Crystal, Space group, System, Functional, ⟨d_NN⟩ [angstrom], Shortest Ta nearest-neighbour distance [angstrom], Longest Ta–X distance (X = first-shell neighbor) [angstrom]
LaPb2TaO6, R-3, +2.4% shear strain between [11-20] and [0001], PBE, 2.167, 2.011, 2.027